Simulation summary

| Compound | Space group | Functional | Remark | top zone-centre optical mode [cm-1] |
|---|---|---|---|---|
| Sr2PbBi2Si3O12 | P-1 | r2SCAN meta-GGA | without LO-TO splitting | 994 |
| Ba<sub>3</sub>Si<sub>2</sub>O<sub>7</sub> | P2<sub>1</sub>/c, #14 | r2SCAN meta-GGA | without LO-TO splitting | 1000 |
| Ca<sub>2</sub>HfZrO<sub>6</sub> | P2<sub>1</sub>/c, #14 | HSE06 hybrid DFT | without LO-TO splitting | 790 |
| MgSe | P6<sub>3</sub>/mmc, #194 | HSEsol | without LO-TO splitting | 275 |